Within rVV10, a selenium substitutional on arsenic (Se_As) in Li₂ThAs₂ (P3̄m1) (1/18 substitution) (remark: doubtful: it includes the strain energy of another functional's geometry) is found to have a ΔE_sub of -0.77 eV.
Within r²SCAN, RuNiGaAl (Pmmm) is found to have a cell parameter a of 3.029 Å, a unit-cell parameter b of 4.070 Å and a lattice parameter c of 4.092 Å.
Within HSE12s, a tantalum substitutional on strontium (Ta_Sr) in SrYZn₂Ga₂ (C2/m) (1/4 substitution) is found to have a density of states within about 0.4 eV of the Fermi energy of 0.278 states/eV per atom.
KNCO(112̄0) (R3m) (10.4 Å thick) was studied in HISS, where its theoretical energy gap equals 6.13 eV.
Within PBEsol, a zinc substitutional on aluminum (Zn_Al) (12-fold site) in YCoAl₅ (P4/mmm) (1/20 substitution) (remark: doubtful: the k-mesh, or the interpolation on it, may be too coarse) is found to have a density of states within about 0.4 eV of the Fermi energy of 0.299 states/eV per atom.
A tin substitutional on platinum (Sn_Pt) in Pt₃In₇ (Im3̄m) (1/12 substitution) was studied in HSE06, where its density of states within about 0.4 eV of the Fermi energy equals 0.200 states/eV per atom.
Nb₂Co₃Sn(101̄0) (P6₃/mmc) (4.3 Å thick) was studied in HSE06 (remark: doubtful), where its spin polarization around the Fermi energy equals 19.97 %.
The (10-11) surface of Ti (P6/mmm) (6.8 Å film) was studied in PBEsol, where its surface energy γ equals 2.22 J m-2. In experiments on Ti (phase not stated), the mean surface energy is 1.7 J/m² (high temperature, printed temperature unit doubtful).
A neutral Cl vacancy in Ba4As2ClI (P2/m) (32-atom cell) was studied in PBEsol, where its total magnetization of the cell equals 1 Bohr magnetons and its maximum spin magnetic moment on a single atom equals 0.021 Bohr magnetons.
BaFeP(100) (P4/nmm) (11.4 Å thick) was studied in PBEsol, where its density of states within about 0.2 eV of the Fermi energy equals 1.004 states/eV per atom.
Within PBEsol, a tantalum substitutional on germanium (Ta_Ge) in chalcopyrite zinc germanium arsenide (with 6.25% tantalum) (remark: doubtful: the moment doesn't fit the electron count, so bands are partly filled on this k-mesh) is found to have a total magnetization of the cell of 0.751 Bohr magnetons and a maximum spin magnetic moment on a single atom of 0.330 Bohr magnetons.
SnHgS₂ (P3̄m1) was studied in LDA, where its theoretical minimum direct energy gap equals 0.666 eV.
Sr₃SbBr₃ (Pm3̄m) was studied in B1WC, where its theoretical largest eigenvalue gap in the neighborhood of the Fermi level equals 2.356 eV and its theoretical ε(lowest unoccupied) − ε(highest occupied) equals 2.356 eV.
Within r2SCAN+rVV10, CdSnWO₆(100) (P4₂nm) (4.8 Å thick) is found to have an electron affinity (EA) of 4.55 eV.
A neutral vacant rhodium site (Va_Rh) in Rb₂LiRhH₆ (P3̄m1) (supercell size: 60 atoms) was studied in HSE06, where its theoretical largest eigenvalue gap in the neighborhood of the Fermi level equals 2.064 eV, its theoretical ε(lowest unoccupied) − ε(highest occupied) equals 0.000 eV, its total magnetization of the cell equals 3 Bohr magnetons and its maximum spin magnetic moment on a single atom equals 0.191 Bohr magnetons.
Within r²SCAN, the (001) surface of VNbO4 (I41/a) (7.6 Å film) is found to have a magnetization M of 0.33 μ_B/atom.